Computed values

r2SCAN run on Sc3HfC2S2 in P3m1, neutral point defect V_S (next to 6 Sc), supercell size: 32 atoms finished: average nearest-neighbor outward relaxation at the defect site = 0.008 Å, maximum atomic displacement in the host lattice = 0.025 Å
r2SCAN+SOC run on SrPtGa3 in Cmcm, (100) facet, film thickness 6.3 Å (remark: doubtful: it includes the strain energy of another functional's geometry) finished: surface energy = 1.15 J m-2
HSE06 run on ilmenite-type ZnSnO3 in R-3, Au substituting for Zn, 1 in 8 finished: calculated energy of the lowest unoccupied state relative to the highest occupied state = 1.773 eV, total magnetization of the cell = 1 Bohr magnetons, largest atomic spin magnetic moment = 0.577 Bohr magnetons
PBEsol run on Sr6N2OF3 in C2/m finished: bulk modulus B = 50 GPa
r2SCAN run on TiCoAl in P-62m, (10-10) facet, film thickness 13.9 Å finished: avg. NN distance r_NN = 2.436 Å, film thickness t from the outermost nuclear positions = 12.40 Å, shortest interatomic distance = 2.352 Å
PBEsol run on Co3Cu2 in R-3m finished: DOS near E_F (about ±0.2 eV) = 0.813 states/eV per atom, near-E_F spin polarization = -58.58 %, arithmetic mean of the Voigt and Reuss shear moduli = 95.00 GPa, Young's modulus E in the Hill approximation = 246.9 GPa, elastic tensor component C11 = 379.9 GPa, elastic tensor component C12 = 146.3 GPa
r2SCAN run on HfAu5 in C2/m, (100) facet, film thickness 8.8 Å finished: DOS near E_F (about ±0.2 eV) = 0.432 states/eV per atom
HSE06 run on Sr2Rh in Fm-3m finished: DOS near E_F (about ±0.2 eV) = 0.822 states/eV per atom, average v_F = 3.982 10⁵ m/s
optB88-vdW run on SrCaTi2F12 in R-3m (remark: doubtful: it includes the strain energy of another functional's geometry) finished: ΔH_f = -3.80 eV atom⁻¹
rVV10 run on Na3Pt10Si5 in R32, point defect Ag_Pt (site 1 of 3), substitution level 1/20 finished: substitutional energy = 0.52 eV
HSEsol run on Zr2PbC in P63/mmc finished: DOS near E_F (about ±0.2 eV) = 0.350 states/eV per atom
HSE06 run on strontium stannate (SrSnO3) in Imma, point defect Ti_Sr, substitution level 1/8 finished: substitutional energy = 2.98 eV
PBEsol run on Fe6B2Si in Immm, neutral Fe vacancy (3-fold site), 36-atom cell, from the pure elements finished: formation enthalpy = 1.92 eV
r2SCAN run on BeZnGe2N4 in I-4, point defect Sn_Ge (site 2 of 2), substitution level 1/10 finished: lattice parameter along the a axis = 4.377 Å, c lattice constant = 8.696 Å, ⟨d⟩ from the doped site to its 4 NNs = 2.048 Å, volume change per atom = 1.737 %
WC run on Ta3Nb4 in I4/mmm finished: DOS near E_F (about ±0.2 eV) = 1.446 states/eV per atom
r2SCAN run on Zr2GeSiO8 in C2 finished: calculated E_gap = 5.28 eV
r2SCAN run on rock-salt ThN in Fm-3m, (001) surface, 15.4 Å film finished: DOS near E_F (about ±0.2 eV) = 0.439 states/eV per atom
r2SCAN run on MgTi5N6 in C2/m, (010) facet, film thickness 8.9 Å finished: surface energy = 3.36 J m-2
HSE06 run on EuPt2Si2 in C2/m, point defect Sb_Si, substitution level 1/12 finished: substitutional energy = 0.35 eV
PBEsol run on Ba4Ta2O9 in P63/m, Sc substituting for Ta, 1 in 4 finished: total magnetization of the cell = 2 Bohr magnetons, largest atomic spin magnetic moment = 0.358 Bohr magnetons
r2SCAN0+SOC run on lead zirconate (PbZrO3) in Pbam finished: calculated largest spacing between adjacent energy levels near the Fermi level = 4.624 eV, calculated energy of the lowest unoccupied state relative to the highest occupied state = 4.624 eV
r2SCAN run on ScPd5Ag2 in I4/mmm, (100) facet, film thickness 4.0 Å finished: avg. NN distance r_NN = 2.679 Å, film thickness t from the outermost nuclear positions = 2.062 Å, shortest interatomic distance = 2.592 Å
LDA run on Mg4Pt5Al in P4/mmm, neutral Mg-on-Pt antisite (site 1 of 3), 40-atom cell, from the pure elements (remark: doubtful: it includes the strain energy of another functional's geometry) finished: formation enthalpy = 1.38 eV
r2SCAN+rVV10+SOC run on Hf4GeSi in P4/mcc, (101) surface, 10.2 Å film finished: electron work function = 3.55 eV